Simulation summary

an O vacancy near the interface of amorphous La2O3 on amorphous HfO2 (0.5 Å into the amorphous La2O3 from interface 1, total charge 0, reaction: the O vacancy + H2 → 2 H on its cations) was studied in RPBE (remark: one path at one site in one model; the H2 is bound to the site; not checked against measurements), where its final-state energy relative to the isolated neutral site and gas-phase H₂ equals -1.54 eV.